{"formula": "CoInIrSc(110) surface", "sg": "F-43m", "case": "t_film = 4.4 Å", "xc": "HSE", "spin polarisation near the Fermi level [%]": -43.34, "largest spin moment on one atom [μB]": 1.945}
{"formula": "tetragonal zirconium(IV) oxide", "case": "rhenium at the zirconium position, 1 out of 16", "xc": "r2SCAN+D3(BJ)", "net spin moment of the cell [μB]": 1, "largest spin moment on one atom [μB]": 0.579}